Simulation summary

With LDA, we obtain for Lu/Ta co-substituted rutile TiO2 (1 Lu and 1 Ta per 16 f.u., each replacing one Ti) (space group Cm, lowest-energy configuration sampled, fully relaxed at zero pressure, a ≤ b in the parent rutile frame) (remark: not checked against measurements; the rutile cell can't hold a distortion that may lower it; functionals disagree on how polar it is; undoped rutile TiO2 comes out much too soft; includes local shifts around the defects) a mean Ti polar displacement along the a axis of 0.006 Å, a mean polar displacement Δ_Ti along b of 0.006 Å and an avg. Ti polar shift ∥ c of 0.006 Å.
Calculations on the Ruddlesden-Popper phase Ba4Ti3O10 (stress-free, space group Fmm2, the ideal Ruddlesden-Popper cell's axes a ≤ b) with LDA (remark: not checked against measurements) yield a mean Ti polar displacement along the a axis of 0.058 Å, a mean polar displacement Δ_Ti along b of 0.058 Å and an avg. Ti polar shift ∥ c of 0.000 Å.
Calculations on anatase TiO2 with 1 Pb for Ti and 2 interstitial H in 16 formula units (lowest arrangement found, stress-free, space group C2, the ideal anatase cell's axes a ≤ b) with PBEsol (remark: not checked against measurements; includes local shifts around the defects) yield a mean Ti polar displacement along the a axis of 0.021 Å, a mean polar displacement Δ_Ti along b of 0.021 Å, an avg. Ti polar shift ∥ c of 0.000 Å and a polarization P from ionic displacements and formal charges of 3.0 μC cm⁻².
Calculations on perovskite BaTiO3 with 4 K for Ba and 4 Nb for Ti in 8 formula units (one quasi-random cell, stress-free, space group Cc, pseudocubic axes a ≤ b ≤ c) with r²SCAN+rVV10 (remark: not checked against measurements; includes local shifts around the defects) yield a mean Ti polar displacement along the a axis of 0.015 Å, a mean polar displacement Δ_Ti along b of 0.086 Å and an avg. Ti polar shift ∥ c of 0.086 Å.
With PBEsol, we obtain for Ruddlesden-Popper Sr5Ti4O13 with 4 Sr replaced by Ba per 2 formula units (lowest arrangement found, stress-free, space group Fmm2, the ideal Ruddlesden-Popper cell's axes a ≤ b) (remark: not checked against measurements; functionals disagree on how polar it is; includes local shifts around the defects) a mean Ti polar displacement along the a axis of 0.050 Å, a mean polar displacement Δ_Ti along b of 0.050 Å and an avg. Ti polar shift ∥ c of 0.000 Å.
Calculations on (Ca, Hf) co-substituted perovskite SrTiO3 (4 Ca on Sr sites and 4 Hf on Ti sites per 8 formula units) (one SQS supercell relaxed to zero stress, P1 symmetry, pseudocubic a ≤ b ≤ c) with PBEsol (remark: not checked against measurements; the perovskite cell's tilts and polarity may come from its cation order; omits the quantum motion that keeps real SrTiO3 non-polar; includes local shifts around the defects) yield a mean Ti polar displacement along the a axis of 0.029 Å, a mean polar displacement Δ_Ti along b of 0.086 Å and an avg. Ti polar shift ∥ c of 0.038 Å.
With r²SCAN+rVV10, we obtain for perovskite BaTiO3 with 1 Bi for Ba and 1 Sc for Ti in 8 formula units (one quasi-random cell, stress-free, space group R3m, pseudocubic axes a ≤ b ≤ c) (remark: not checked against measurements; includes local shifts around the defects) a mean Ti polar displacement along the a axis of 0.112 Å, a mean polar displacement Δ_Ti along b of 0.112 Å and an avg. Ti polar shift ∥ c of 0.112 Å.
Calculations on TiO2 (anatase, 16 f.u.) with Ti partially replaced by 3 Sb and 1 Li (most stable arrangement identified, C2 cell fully relaxed at 0 GPa, ideal anatase axis convention with a ≤ b) with PBEsol (remark: not checked against measurements; includes local shifts around the defects) yield a mean Ti polar displacement along the a axis of 0.007 Å, a mean polar displacement Δ_Ti along b of 0.007 Å, an avg. Ti polar shift ∥ c of 0.000 Å and a polarization P from ionic displacements and formal charges of 0.8 μC cm⁻².
With PBEsol, we obtain for perovskite SrTiO3 with 4 Ca for Sr and 4 Zr for Ti in 8 formula units (one quasi-random cell, stress-free, space group P1, pseudocubic axes a ≤ b ≤ c) (remark: not checked against measurements; the perovskite cell's tilts and polarity may come from its cation order; omits the quantum motion that keeps real SrTiO3 non-polar; includes local shifts around the defects) a mean Ti polar displacement along the a axis of 0.023 Å, a mean polar displacement Δ_Ti along b of 0.048 Å and an avg. Ti polar shift ∥ c of 0.039 Å.
Calculations on Sr5Ti4O13 in the Ruddlesden-Popper structure with lanthanum on strontium sites and scandium on titanium sites (1 La and 1 Sc in 2 formula units) (lowest-energy configuration located, stress-free cell, space-group symmetry P1, ideal RP axes chosen with a ≤ b) with PBEsol (remark: not checked against measurements; includes local shifts around the defects) yield a mean Ti polar displacement along the a axis of 0.021 Å, a mean polar displacement Δ_Ti along b of 0.024 Å and an avg. Ti polar shift ∥ c of 0.016 Å.
Calculations on a perovskite (SrTiO3)_8 cell with 1 O missing and Na occupying 2 of the Sr positions (lowest-energy configuration found, zero stress, space group P1, pseudocubic axes with a ≤ b ≤ c) with r²SCAN+rVV10 (remark: not checked against measurements; its symmetry isn't settled; omits the quantum motion that keeps real SrTiO3 non-polar; includes local shifts around the defects) yield a mean Ti polar displacement along the a axis of 0.010 Å, a mean polar displacement Δ_Ti along b of 0.041 Å and an avg. Ti polar shift ∥ c of 0.049 Å.
With LDA, we obtain for BaTiO3 (perovskite, 8 f.u.) with N-for-O substitution (×2) and O vacancy (×1) (lowest-energy configuration found, zero stress, space group P1, pseudocubic axes with a ≤ b ≤ c) (remark: not checked against measurements; includes local shifts around the defects) a mean Ti polar displacement along the a axis of 0.004 Å, a mean polar displacement Δ_Ti along b of 0.078 Å and an avg. Ti polar shift ∥ c of 0.074 Å.
With LDA, we obtain for anatase TiO2 with 1 Dy for Ti and 1 Ta for Ti in 16 formula units (lowest arrangement found, stress-free, space group P1, the ideal anatase cell's axes a ≤ b) (remark: not checked against measurements; includes local shifts around the defects) a mean Ti polar displacement along the a axis of 0.001 Å, a mean polar displacement Δ_Ti along b of 0.015 Å and an avg. Ti polar shift ∥ c of 0.002 Å.
With LDA, we obtain for PbTiO3 perovskite (epitaxial (110) film, 0% in-plane biaxial strain, P1 symmetry, axes apc ≤ bpc) (remark: not checked against measurements) a mean Ti polar displacement along the a axis of 0.002 Å, a mean polar displacement Δ_Ti along b of 0.239 Å and an avg. Ti polar shift ∥ c of 0.065 Å.
With LDA, we obtain for Ruddlesden-Popper Sr4Ti3O10 with 1 Sr replaced by Ca per 2 formula units (zero stress, P1, axes of the ideal RP cell with a ≤ b) (remark: not checked against measurements; includes local shifts around the defects) a mean Ti polar displacement along the a axis of 0.004 Å, a mean polar displacement Δ_Ti along b of 0.019 Å and an avg. Ti polar shift ∥ c of 0.002 Å.